Q: What does r2SCAN give for WFe5P3 in Amm2?
A: The self-consistent anisotropy field in r2SCAN is 3.1 T, the self-consistent magnetic hardness κ in r2SCAN is 1.09, the self-consistent bound on the energy product in r2SCAN is 339 kJ/m³ and the magnetisation μ0M in r2SCAN is 1.31 T.

Task: estimate the r2SCAN result for tetragonal CoFe₂ in P4/mmm.
Answer: largest atomic moment 3.04 μB, magnetisation 2.49 T, size of the spin polarisation at Fermi level 30 % and lead of parallel spins over the best other order 253 meV per magnetic atom
Experiment gives CoFe2 (phase not stated) a saturation magnetisation of 2.43 T (298 K, saturation induction, approximate composition).

Task: estimate the r2SCAN+rVV10 result for triclinic CuF₇OSn in P1̄.
Answer: formation energy -2.0 eV/atom

Task: estimate the HSE06 result for Bi2RuO6 in C2/c.
Answer: calculated band gap 1.7 eV

Task: estimate the r2SCAN+rVV10 result for hexagonal CrNb₄Se₈ in P6₃/mmc.
Answer: gain of a spin spiral over the lowest collinear order 0.0 meV per magnetic atom, twist of the spin spiral 0 ° per nm and angle from collinear of the spiral's nearest spins that turn 0.00 °

Task: estimate the r2SCAN+U result for rhombohedral BCuO₃ in R3̄c.
Answer: density 4.78 g/cm³ and energy above competing phases 151 meV/atom

Q: What does HSE06 give for tetragonal Mn₂MoO₅ in I4₁/amd?
A: The mean altermagnetic splitting in HSE06 is 0.055 eV.

Task: estimate the r2SCAN+U result for orthorhombic CrNa₃O₄ in Pmn2₁.
Answer: density 2.63 g/cm³ and energy above competing phases -15 meV/atom